Simulation summary

At the CCSD(T)//ωB97X-D3(BJ) level, the gas-phase dissociative electron attachment e⁻ + CrCp(NH2) → CrCp⁻ + NH2 (remark: not checked against measurements) shows a thermodynamic threshold (T = 0 K) of 2.99 eV.
At the CCSD(T)//ωB97X-D3(BJ) level, the gas-phase EI fragmentation pathway SiF3(OAc) + e⁻ → [SiF3]⁺ + OAc + 2e⁻ (remark: not checked against measurements) shows a thermodynamic threshold (T = 0 K) of 14.57 eV.
According to PBE0-D3(BJ)//ωB97X-D3(BJ), the gas-phase dissociative electron attachment e⁻ + SbCl3(NHMe2) → SbCl2(NHMe2) + Cl⁻ (remark: not checked against measurements) has a thermodynamic threshold (T = 0 K) of -0.03 eV.
According to r2SCAN-D4//ωB97X-D3(BJ), the gas-phase ion-pair formation e⁻ + B(NMe2) → B⁻ + NMe2⁺ (rearranged) + e⁻ (remark: not checked against measurements) has a thermodynamic threshold (T = 0 K) of 10.39 eV.
At the PBE0-D3(BJ)//ωB97X-D3(BJ) level, the gas-phase dissociative ionization e⁻ + ScEt3 → ScEt2 + C2H5⁺ + 2 e⁻ (remark: not checked against measurements) shows a thermodynamic threshold (T = 0 K) of 10.93 eV.
At the B2GP-PLYP-D3(BJ)//ωB97X-D3(BJ) level, the gas-phase EI fragmentation LaCl2(NiPr2) + e⁻ → [LaCl(NiPr2)]⁺ + Cl + 2e⁻ (remark: not checked against measurements) shows a thermodynamic threshold (T = 0 K) of 10.24 eV.
At the ωB97M-V//ωB97X-D3(BJ) level, the gas-phase ion-pair formation e⁻ + TaCl4(hfac) → TaCl4⁺ + hfac⁻ + e⁻ (hfac: hexafluoroacetylacetonato) (remark: not checked against measurements) shows a thermodynamic threshold (T = 0 K) of 7.37 eV.
At the PBE0-D3(BJ)//ωB97X-D3(BJ) level, the gas-phase dissociative ionization e⁻ + AlH(SMe) → AlH + SMe⁺ (rearranged) + 2 e⁻ (remark: not checked against measurements) shows a thermodynamic threshold (T = 0 K) of 10.52 eV.
At the r2SCAN-D4//ωB97X-D3(BJ) level, the gas-phase dissociative ionization e⁻ + CoCp(CO)(thf) → Co(CO)(thf) + Cp⁺ + 2 e⁻ (thf: tetrahydrofuran) (remark: not checked against measurements; a ground state's spin is unsure) shows a thermodynamic threshold (T = 0 K) of 11.08 eV.
According to CCSD(T)//ωB97X-D3(BJ), the gas-phase ion-pair formation e⁻ + GaF3(OMe2) → GaF2(OMe2)⁺ + F⁻ + e⁻ (remark: not checked against measurements) has a thermodynamic threshold (T = 0 K) of 9.34 eV.
At the CCSD(T)//ωB97X-D3(BJ) level, dissociative electron attachment to gas-phase ZnCl(NC4H8) producing ZnCl⁻ and NC4H8 (ligand: pyrrolidino) (remark: not checked against measurements) shows a thermodynamic threshold (T = 0 K) of 0.93 eV.
According to r2SCAN-D4//ωB97X-D3(BJ), the gas-phase dissociative electron attachment e⁻ + Se(NEt2)(OH) → Se(NEt2) + OH⁻ (remark: not checked against measurements) has a thermodynamic threshold (T = 0 K) of 0.83 eV.
At the CCSD(T)//ωB97X-D3(BJ) level, the gas-phase dissociative ionization e⁻ + In(iPr)2 → In(iPr) + iPr⁺ + 2 e⁻ (remark: not checked against measurements) shows a thermodynamic threshold (T = 0 K) of 8.19 eV.
According to B2GP-PLYP-D3(BJ)//ωB97X-D3(BJ), the gas-phase ion-pair formation e⁻ + Ti(NMe2)3(O2CH) → Ti(NMe2)2(O2CH)⁻ + NMe2⁺ (rearranged) + e⁻ (remark: not checked against measurements; a ground state's spin is unsure) has a thermodynamic threshold (T = 0 K) of 8.91 eV.
According to PBE0-D3(BJ)//ωB97X-D3(BJ), the gas-phase dissociative ionization e⁻ + Pt(OH)(acac) → Pt(OH) + acac⁺ (rearranged) + 2 e⁻ (acac: acetylacetonato) (remark: not checked against measurements) has a thermodynamic threshold (T = 0 K) of 11.83 eV.
At the r2SCAN-D4//ωB97X-D3(BJ) level, the gas-phase dissociative ionization e⁻ + Ni(NMe2)2 → Ni(NMe2) + NMe2⁺ (rearranged) + 2 e⁻ (remark: not checked against measurements; a ground state's spin is unsure) shows a thermodynamic threshold (T = 0 K) of 8.91 eV.
At the PBE0-D3(BJ)//ωB97X-D3(BJ) level, the gas-phase dissociative ionization e⁻ + Hf(OMe)3(SMe) → Hf(OMe)3 + SMe⁺ (rearranged) + 2 e⁻ (remark: not checked against measurements) shows a thermodynamic threshold (T = 0 K) of 11.79 eV.
According to B2GP-PLYP-D3(BJ)//ωB97X-D3(BJ), the gas-phase ion-pair formation e⁻ + SiMe2(NMe2) → SiMe2⁻ + NMe2⁺ (rearranged) + e⁻ (remark: not checked against measurements) has a thermodynamic threshold (T = 0 K) of 8.28 eV.
According to CCSD(T)//ωB97X-D3(BJ), the gas-phase ion-pair formation e⁻ + Ta(NtBu)(OH) → Ta(NtBu)⁺ + OH⁻ + e⁻ (remark: not checked against measurements; a ground state's spin is unsure) has a thermodynamic threshold (T = 0 K) of 10.31 eV.
At the B2GP-PLYP-D3(BJ)//ωB97X-D3(BJ) level, the gas-phase dissociative ionization e⁻ + CoCp(py) → CoCp⁺ + pyridine + 2 e⁻ (py: pyridine) (remark: not checked against measurements) shows a thermodynamic threshold (T = 0 K) of 8.64 eV.
According to B2GP-PLYP-D3(BJ)//ωB97X-D3(BJ), the gas-phase dissociative ionization e⁻ + Hf(iPr)(NMe2)3 → Hf(iPr)(NMe2)2⁺ (rearranged) + NMe2 + 2 e⁻ (remark: not checked against measurements) has a thermodynamic threshold (T = 0 K) of 9.56 eV.
According to PBE0-D3(BJ)//ωB97X-D3(BJ), the gas-phase dissociative electron attachment e⁻ + Sb(tBu)Cl2 → Sb(tBu)Cl⁻ + Cl (remark: not checked against measurements) has a thermodynamic threshold (T = 0 K) of 2.08 eV.
According to PBE0-D3(BJ)//ωB97X-D3(BJ), the gas-phase dissociative electron attachment e⁻ + Y(NMe2)3 → Y(NMe2)2⁻ + NMe2 (remark: not checked against measurements) has a thermodynamic threshold (T = 0 K) of 2.72 eV.
At the PBE0-D3(BJ)//ωB97X-D3(BJ) level, the gas-phase dissociative electron attachment e⁻ + ScEt2(NH2) → ScEt(NH2)⁻ + C2H5 (remark: not checked against measurements) shows a thermodynamic threshold (T = 0 K) of 2.13 eV.